Simulation summary

Ti5Sn3 (space group #193), Sb-on-Sn substitution (SbSn), 1 in 12 by PBEsol => density of states within about 0.4 eV of the Fermi level 0.938 states/eV per atom